First-principles data

1. TaAg3Se4 (space group P-43m, No. 215): HSE06 theoretical lowest direct bandgap 2.95 eV, theoretical band gap in the presence of spin-orbit coupling 2.43 eV
2. gittinsite (ZrCaSi2O7): r2SCAN incompressibility 147 GPa
3. Ni6GaTe2 (space group I4mm): r2SCAN theoretical E_gap 0.00 eV
4. Cd3SrO4 (space group Cmmm, No. 65): r2SCAN+rVV10 mass density 7.36 g cm⁻³, energy relative to competing phases 21 meV per atom, cohesive energy Ec 3.87 eV atom⁻¹
5. Ga2Ag2SeS3 (space group C2, No. 5), Cu replacing Ga (Cu(Ga)): the study of a defect (r2SCAN, along one configuration coordinate) defect luminescence FWHM at 300 K 0.20 eV
6. Pd5ZrSi (space group P4/mmm, No. 123): r2SCAN incompressibility 183 GPa
7. wolframite NbInO4: G0W0 from r2SCAN theoretical difference between the direct and fundamental G0W0 band gaps without excitonic effects 0.11 eV
8. CrGaO3 (space group R-3, No. 148), start: r²SCAN: spin-polarised G0W0 from r2SCAN lowest empty d level relative to the conduction band minimum (G0W0 on top of r²SCAN) 0.00 eV
9. Cu3SrSi2 (space group P6/mmm, No. 191), (20-21) face: r2SCAN specific surface energy 0.81 J/m2
10. NaPF6 (space group Fm-3m), (100) surface: DD-RSH-CAM, as a correction to r2SCAN+rVV10 IP (DD-RSH-CAM) 15.39 eV, DD-RSH-CAM electron affinity -0.55 eV
11. Ga3Os (space group P4_2/mnm, No. 136), non-spin-polarized: r2SCAN mean atomic volume 17.8 Å³ per atom
12. Ni3Si2O5(OH)4 (space group P31m): r2SCAN E_form -1.78 eV atom⁻¹